DFT results

K2AgMnBr6 (potassium silver manganese bromide) in P2_1/c, No. 14; r2SCAN+U+rVV10; ω<sub>p</sub>: 1.47 eV; square root of the mean-square Fermi velocity: 3.66 ×10⁵ m/s; ρ<sub>0λ</sub> product: 89.2 ×10⁻¹⁶ Ω m²; smallest principal plasma frequency: 1.28 eV; maximum plasma frequency: 1.74 eV; ρλ product along the best axis: 68.3 ×10⁻¹⁶ Ω m²
TiPt<sub>7</sub>Ge<sub>2</sub> in I4/mmm; r2SCAN; average volume per atom: 16.0 Å³ per atom